Calculated properties

formula; symmetry; method; G_VRH [GPa]; Hill-averaged Young's modulus [GPa]; largest normal-mode wavenumber at the simulation cell's Brillouin-zone center [1/cm]; CaCoSi2O6–CaZnSi2O6 mixing energy (C2/c endmembers as reference) [meV/atom]
Ca2ZnCoSi4O12; C2; PET-OMat-S (machine-learned potential); 49.23; 126.3; 1004; 0.470